Within PBEsol ΔSCF on r2SCAN+rVV10 geometries, a surface Al atom (bonded to 3 O, and to Cl of the adsorbate; 0.5 Å above the adsorbate-free surface's top heavy atom) beside reacted GeCl4 (split into Cl3Ge (on Al and O) and Cl (on Al)) on bare alpha-Al2O3 (0001) (adsorption density 0.73 nm⁻²) (remark: its lab check passed, but had no case like this; other products may be lower) is found to have an Al 2p3/2 chemical shift referenced to the substrate's own Al 2p3/2 line of -0.72 eV.
Within r2SCAN ΔSCF on r2SCAN+rVV10 geometries, a surface Al atom (bonded to 6 Ru and 4 Al, and to Cl of the adsorbate; 0.1 Å below the adsorbate-free surface's top heavy atom) beside intact adsorbed WCl6 on bare RuAl(110) (coverage 1.00 per nm²) (remark: its lab check passed, but had no case like this; at best metastable, as a reacted form is lower) is found to have an Al 2p3/2 chemical shift referenced to the substrate's own Al 2p3/2 line of 0.56 eV, an Al 2p3/2 initial-state shift vs. the substrate line of 0.74 eV and an Al 2p3/2 XPS shift due to final-state effects, measured from the substrate's own peak of -0.18 eV.
Within r2SCAN ΔSCF on r2SCAN+rVV10 geometries, an Al atom (bonded to 2 C, and to O and Ru of the surface) of intact adsorbed AlHMe2 on Ru(0001)-(2×2) with 0.25 ML of O in hcp sites (adsorption density 0.99 nm⁻²) (remark: not checked against measurements; partly dissociated, with a bond stretched by over 18%; at best metastable, as a reacted form is lower) is found to have a core-level Al 2p3/2 binding-energy shift (relative to Al bonded to H and 2 C in gaseous AlHMe2, after adding the adsorbate-free surface's work function) of -1.98 eV, an initial-state part of the Al 2p3/2 shift (relative to Al bonded to H and 2 C in gaseous AlHMe2, after adding the adsorbate-free surface's work function) of 0.57 eV and a final-state (screening) part of the Al 2p3/2 shift (relative to Al bonded to H and 2 C in gaseous AlHMe2, after adding the adsorbate-free surface's work function) of -2.55 eV.
Within PBEsol ΔSCF on r2SCAN+rVV10 geometries, a surface Al atom (bonded to 3 N, and to F of the adsorbate; 0.1 Å above the adsorbate-free surface's top heavy atom; Al-N 1.88 to 1.92 Å, Al-adsorbate F 1.68 Å; one of 2 alike) beside reacted SF6 (split into F3S (on N) and 3 × F (on Al)) on bare AlN (10-10) substrate (adsorption density 1.08 nm⁻²) (remark: its lab check passed, but had no case like this; other products may be lower) is found to have an Al 2p3/2 chemical shift referenced to the substrate's own Al 2p3/2 line of 0.79 eV.
An Al atom (bonded to 3 Cl, and to O of the surface) of intact adsorbed AlCl3 on amorphous SiO2 surface at a coverage of 4.1 Si-CH3 groups per nm² (adsorption density 0.69 nm⁻²) was studied in PBEsol ΔSCF on r2SCAN+rVV10 geometries (remark: not checked against measurements; one small patch, and a learned potential made the glass), where its Al 2p3/2 binding energy shift relative to Al bonded to 3 Cl in gas-phase AlCl3 equals -2.57 eV.
A surface Al atom (bonded to 6 Ni and 4 Al, and to C of the adsorbate; level with the adsorbate-free surface's top heavy atom) beside reacted CF (split into C (on Al and Ni) and F (on Al)) on bare NiAl (110) substrate (adsorption density 1.08 nm⁻²) was studied in r2SCAN ΔSCF on r2SCAN+rVV10 geometries (remark: its lab check passed, but had no case like this; other products may be lower), where its Al 2p3/2 chemical shift referenced to the substrate's own Al 2p3/2 line equals 0.17 eV, its Al 2p3/2 initial-state shift vs. the substrate line equals 0.33 eV and its Al 2p3/2 XPS shift due to final-state effects, measured from the substrate's own peak equals -0.16 eV.
Within r2SCAN ΔSCF on r2SCAN+rVV10 geometries, an Al atom (bonded to 2 C and Cl, and to O of the surface) of intact adsorbed AlMe2Cl on hydroxylated (111)-oriented MgO slab with 13.1 bridged OH groups per nm² (adsorption density 1.09 nm⁻²) (remark: not checked against measurements) is found to have an Al 2p3/2 core-level shift with respect to Al bound to 2 C and Cl in gaseous dimethylaluminum chloride of -3.95 eV, an initial-state part of the Al 2p3/2 shift (relative to Al bonded to 2 C and Cl in gaseous AlMe2Cl) of -2.91 eV and a final-state (screening) part of the Al 2p3/2 shift (relative to Al bonded to 2 C and Cl in gaseous AlMe2Cl) of -1.04 eV.
Within PBEsol ΔSCF on r2SCAN+rVV10 geometries, an Al atom (bonded to 3 C, and to Si and Co of the surface) of intact adsorbed AlEt3 on bare CoSi2(111) slab whose topmost trilayer is Si–Co–Si (adsorption density 0.91 nm⁻²) (remark: not checked against measurements; at best metastable, as a reacted form is lower) is found to have a core-level Al 2p3/2 binding-energy shift (relative to Al bonded to 3 C in gaseous AlEt3, after adding the adsorbate-free surface's work function) of -1.17 eV.